| formula | space group | case | theory | remark | specific surface energy [J m⁻²] | observed |
|---|---|---|---|---|---|---|
| (11-20) rhombohedral Cd5SSe2Te2 surface | R3m | 8.9 Å thick | PBE | - | 0.20 | - |
| (001) Mo surface | - | 11.1 Å thick | MACE-MPA-0 (machine-learned potential) | - | 3.24 | Mo (Im-3m): mean surface energy = 2.6 J/m² |
| orthorhombic magnesium zinc fluoride (MgZnF4) | Cmmm | (100) slab, 10.1 Å thick | PBE | - | 0.48 | - |
| (001) pyrite-type PtBi2 surface | - | 6.7 Å thick | PBEsol | - | 0.68 | - |
| (11-20) rhombohedral Al4P2AsSb surface | R3m | 6.0 Å thick | PET-OMAD-S (machine-learned potential) | - | 0.80 | - |
| (001) cubic Ta surface | Im-3m | 21.3 Å thick | AM05 | doubtful: it includes the strain energy of another functional's geometry | 2.75 | Ta (Im-3m): mean surface energy = 2.5 J/m² (at the melting point) |
| (001) Pt surface | - | 5.9 Å thick | PBEsol | - | 2.25 | Pt (Fm-3m): mean surface energy = 2.28 J/m² (solid at melting point) |
| hexagonal hafnium vanadium nitride (HfVN2) | P-6m2 | (11-20) slab, 8.8 Å thick | MACE-MPA-0 (machine-learned potential) | - | 1.79 | - |
| Pt2Mo-type VNi2 | Immm | (001) surface, 7.5 Å film | LDA | - | 3.58 | - |
| MgZrN2 | R-3m | (11-20) surface, 9.7 Å film | PBEsol | doubtful: it includes the strain energy of another functional's geometry | 2.66 | - |
| (001) monoclinic TiGeSi surface | C2/c | 6.5 Å thick | PET-MAD-S 1.6 (machine-learned potential) | - | 1.70 | - |
| (001) tetragonal SnGeO4 surface | P-421m | 6.1 Å thick | PBEsol | - | 1.28 | - |
| tetragonal magnesium lead oxide (MgPbO2) | P4/nmm | (100) slab, 4.8 Å thick | PET-OMAD-S+D3(BJ) (machine-learned potential) | - | 1.68 | - |
| Ni3In2Bi2 | C2/m | (001) surface, 5.1 Å film | PBE | doubtful: it includes the strain energy of another functional's geometry | 0.32 | - |
| (001) orthorhombic Ni-Al compound NiAl2 surface | Immm | 8.0 Å thick | PBEsol | doubtful: it includes the strain energy of another functional's geometry | 1.79 | - |
| (100) tetragonal BSbO4 surface | I-4 | 4.8 Å thick | LDA | doubtful: it includes the strain energy of another functional's geometry | 1.25 | - |